Q: What does DFT (PBEsol) give for Ge2O7Sr3 [No. 139]?
A: The formation energy per atom is -2.5 eV/atom.

Task: estimate the r2SCAN meta-GGA result for copper metavanadate [No. 2] (-2.4% (001) biaxial strain, out-of-plane dimension fixed).
Answer: net magnetization 0.1 μB/atom

Task: estimate the DFT (PBEsol) result for Bi2In4NP [No. 156].
Answer: unit-cell edge length a 3.672 Å, lattice parameter c 17.74 Å, ρ 7.392 g/cm^3, mean NN distance 2.589 Å, shortest bond length from In to its first coordination sphere 2.160 Å and distance from indium to the furthest atom in its first coordination sphere 3.672 Å

Q: What does PET-OMat-S (machine-learned potential) give for Al4Pd5Y [No. 123]?
A: The GH is 43.12 GPa, the isotropic Young's modulus in the Voigt–Reuss–Hill (VRH) scheme is 116.3 GPa, the elastic stiffness coefficient c11 is 152.0 GPa, the elastic stiffness coefficient c12 is 113.0 GPa, the elastic stiffness coefficient c13 is 107.7 GPa and the elastic stiffness coefficient c33 is 192.1 GPa.

Task: estimate the PET-OMat-S (machine-learned potential) result for Al7Cu2Ni5 [No. 65].
Answer: GH 65.92 GPa, isotropic Young's modulus in the Voigt–Reuss–Hill (VRH) scheme 171.9 GPa, polycrystalline Poisson's ratio ν (Hill average) 0.304, isotropic aggregate VP 6.312 km s⁻¹, transverse sound velocity vt of the polycrystalline aggregate 3.352 km s⁻¹ and elastic Debye temperature θD 482.8 K

Task: estimate the r²SCAN+rVV10 result for Cu2Sn3ZnO6 [P4mm].
Answer: volume per atom 14 A^3/atom

Task: estimate the r2SCAN meta-GGA result for HfNb2TaW4 [No. 12].
Answer: volume per atom 17 A^3/atom

Task: estimate the optPBE-vdW result for Mg2FeH6 [Fm-3m].
Answer: calculated E_gap 2.0 eV

Task: estimate the HSE06+D3 result for GaS2 [P-1].
Answer: volume per atom 23 A^3/atom

Q: What does r²SCAN+rVV10 give for Fe5Si [No. 164] (+1% (0001) biaxial strain)?
A: The average DOS within approximately ±0.2 eV of the Fermi level is 0.631 states/eV per atom, the DOS spin polarization near EF is -45.34 % and the max. atomic spin moment ms is 2.682 μ_B.

Q: What does PBEsol+D3(BJ) give for Ag2CaO4Sr [No. 15]?
A: The mh* (harmonic average over directions) is 0.894 m_0.

Q: What does r2SCAN meta-GGA give for double perovskite Sr2AlTaO6 [Fm-3m] (-1% uniaxial strain along [110])?
A: The volume per atom is 12 A^3/atom.

Task: estimate the r²SCAN-L result for inverse perovskite AlNTi3 (+3.6% uniaxial strain parallel to [001]).
Answer: axial stress under uniaxial loading (tensile positive) 1.433 GPa

Q: What does DD-PBE0 give for O4SnTi [No. 119]?
A: The calculated direct gap Eg,dir is 4.508 eV.

Q: What does SevenNet-0 (machine-learned potential) give for C2In2TiV3 [No. 156]?
A: The formation energy per atom is -0.5 eV/atom.

Q: What does DFT (PBEsol) give for PtSbU [No. 194]?
A: The elastic stiffness coefficient c33 is 246.6 GPa, the elastic stiffness coefficient c44 is 62.49 GPa, the max. atomic spin moment ms is 1.853 μ_B and the polycrystalline Poisson's ratio ν (Hill average) is 0.393.

Q: What does PET-OMat-S (machine-learned potential) give for RhRuZr4 [No. 123]?
A: The elastic stiffness coefficient c44 is 51.65 GPa, the polycrystalline Poisson's ratio ν (Hill average) is 0.322, the isotropic aggregate VP is 4.990 km s⁻¹, the transverse sound velocity vt of the polycrystalline aggregate is 2.559 km s⁻¹ and the elastic Debye temperature θD is 318.2 K.

Q: What does MACE-MPA-0 (machine-learned potential) give for Pd4RhSc5 [No. 123] (+2% (100) biaxial strain, out-of-plane dimension fixed)?
A: The E(ε) − E(0) is 9.679 meV per atom and the mean in-plane stress σ∥ (positive = tensile) is 4.134 GPa.

Task: estimate the DFT (PBEsol) result for SrCa2Te3 [P-3m1].
Answer: mh* (harmonic average over directions) 0.309 m_0, GH 23.91 GPa, isotropic Young's modulus in the Voigt–Reuss–Hill (VRH) scheme 59.49 GPa, elastic stiffness coefficient c11 68.53 GPa and elastic stiffness coefficient c12 20.19 GPa

Q: What does PBEsol+D3(BJ) give for LiGe2P3 [Cm] (remark: doubtful: it includes the strain energy of another functional's geometry)?
A: The formation energy per atom is -0.1 eV/atom.

Task: estimate the HSE06+D3(BJ) result for Br4P3SbZn4 [No. 8] (lattice parameters set to Zn4SbP3I4 values).
Answer: calculated E_gap 0.7 eV

Task: estimate the MACE-MPA-0 (machine-learned potential) result for CuLa3N3 [No. 123].
Answer: GH 49.37 GPa, isotropic Young's modulus in the Voigt–Reuss–Hill (VRH) scheme 127.5 GPa, elastic stiffness coefficient c11 170.8 GPa, elastic stiffness coefficient c12 63.34 GPa, elastic stiffness coefficient c13 62.69 GPa and elastic stiffness coefficient c33 202.6 GPa

Task: estimate the DFT (PBEsol) result for FeNi4Zn3 [P4/mmm] (-1% biaxial strain in the (001) plane).
Answer: volume per atom 11 A^3/atom

Q: What does r2SCAN meta-GGA give for cadmium diarsenide [No. 98] (+1.6% (100) biaxial strain) (remark: doubtful)?
A: The mh* (harmonic average over directions) is 0.209 m_0.
Experimentally, unstrained CdAs2 (tetragonal, I4122) has a hole mass of 0.346 m_e (single crystal, transverse, cyclotron resonance).